compound	case	theory	remark	binding energy to the surface (negative if bound) [eV]
octafluorocyclobutane adsorbed on α-cristobalite SiO2(101) with 4.9 Si-CH3 per nm²	coverage 0.61 per nm², intact	HSE06-D3//r²SCAN+rVV10	not checked against measurements	-0.23